the aqueous equilibrium [Cu(H2O)6]²⁺ + C6H15NO3 ⇌ [Cu(C6H15NO3)(H2O)]²⁺ + 5 H2O, ligand, in any protonation state: triethanolamine by r2SCAN-D4/SMD//B3LYP-D4 with no outer waters (remark: the same calculation in ωB97M-V/SMD missed its lab check; the method's mean absolute error on like measurements is 10.1 log units; a structure keeps a stray imaginary mode) => decadic logarithm of the complexation constant at 25 °C 15.0
the aqueous equilibrium [Y(H2O)8]³⁺ + C10H12N2O8⁴⁻ ⇌ [Y(C10H12N2O8)(H2O)2]⁻ + 6 H2O, ligand, in any protonation state: ethylenediaminetetraacetate by PBE0-D3(BJ)/SMD//B3LYP-D4 with no outer waters (remark: the same calculation in ωB97M-V/SMD missed its lab check; the method's mean absolute error on like measurements is 10.0 log units) => decadic logarithm of the complexation constant at 25 °C 49.9
complexation equilibrium [Sn(C3H2O4)(H2O)2](aq) + C3H2O4²⁻(aq) ⇌ [Sn(C3H2O4)2]²⁻(aq) + 2 H2O, ligand, in any protonation state: malonate by ωB97M-V/SMD//B3LYP-D4 with no outer waters (remark: this method missed its lab check; the method's mean absolute error on like measurements is 9.3 log units) => decadic logarithm of the complexation constant at 25 °C 11.5, Δ_rG° at 25 °C -65.4 kJ/mol
aqueous complexation reaction [Rh(H2O)6]3+ + C2H3N3 = [Rh(C2H3N3)(H2O)5]3+ + H2O, ligand, in any protonation state: 1,2,4-triazole by ωB97M-V/SMD//B3LYP-D4 with 12 explicit outer waters plus a DLPNO-CCSD(T) correction found without them (remark: the same calculation in ωB97M-V/SMD missed its lab check; the method's mean absolute error on like measurements is 2.3 log units) => decadic logarithm of the complexation constant at 25 °C 11.2
the aqueous equilibrium [Pb(C3H2O4)(H2O)3] + C3H2O4²⁻ ⇌ [Pb(C3H2O4)2(H2O)]²⁻ + 2 H2O, ligand, in any protonation state: malonate by r2SCAN-D4/SMD//B3LYP-D4 with 12 explicit outer waters (remark: the same calculation in ωB97M-V/SMD missed its lab check; the method's mean absolute error on like measurements is 2.9 log units) => decadic logarithm of the complexation constant at 25 °C -1.1
the aqueous equilibrium [In(C3H2O4)2(H2O)2]⁻ + C3H2O4²⁻ ⇌ [In(C3H2O4)3]³⁻ + 2 H2O, ligand, in any protonation state: malonate by PBE0-D3(BJ)/SMD//B3LYP-D4 with 12 explicit outer waters (remark: the same calculation in ωB97M-V/SMD missed its lab check; the method's mean absolute error on like measurements is 3.3 log units) => decadic logarithm of the complexation constant at 25 °C -1.4
the aqueous equilibrium [Pb(H3SiO4)(H2O)3]⁺ + H3SiO4⁻ ⇌ [Pb(H3SiO4)2(H2O)2] + H2O, ligand, in any protonation state: silicate by ωB97M-V/SMD//B3LYP-D4 with no outer waters (remark: this method missed its lab check; the method's mean absolute error on like measurements is 9.3 log units) => decadic logarithm of the complexation constant at 25 °C 8.5, Δ_rG° at 25 °C -48.3 kJ/mol
conversion of aqueous [Sn(C2H3N3)(H2O)3]²⁺ to [Sn(C2H3N3)2(H2O)3]²⁺ by uptake of one C2H3N3, ligand, in any protonation state: 1,2,4-triazole by PBE0-D3(BJ)/SMD//B3LYP-D4 with 12 explicit outer waters (remark: the same calculation in ωB97M-V/SMD missed its lab check; the method's mean absolute error on like measurements is 3.3 log units) => decadic logarithm of the complexation constant at 25 °C -0.9
reaction [Fe(H2O)6]³⁺ + C8H4O4²⁻ ⇌ [Fe(C8H4O4)(H2O)4]⁺ + 2 H2O in aqueous solution, ligand, in any protonation state: phthalate by LC-ωPBE-D3(BJ)/SMD//B3LYP-D4 with no outer waters (remark: the same calculation in ωB97M-V/SMD missed its lab check; the method's mean absolute error on like measurements is 10.4 log units) => decadic logarithm of the complexation constant at 25 °C 25.5
aqueous-phase conversion of [Ce(H2O)8]³⁺ to [Ce(C2H6O2)(H2O)6]³⁺ by uptake of neutral C2H6O2 and loss of 2 H2O, ligand, in any protonation state: ethylene glycol by ωB97M-V/SMD//B3LYP-D4 with no outer waters (remark: this method missed its lab check; the method's mean absolute error on like measurements is 9.3 log units) => decadic logarithm of the complexation constant at 25 °C 0.0, Δ_rG° at 25 °C -0.2 kJ/mol
ligand exchange reaction [Sn(H2O)5]²⁺ + NH2OH → [Sn(NH2OH)(H2O)4]²⁺ + H2O in water, ligand, in any protonation state: hydroxylamine by ωB97M-V/SMD//B3LYP-D4 with 12 explicit outer waters (remark: this method missed its lab check; the method's mean absolute error on like measurements is 2.5 log units) => decadic logarithm of the complexation constant at 25 °C 0.4, Δ_rG° at 25 °C -2.4 kJ/mol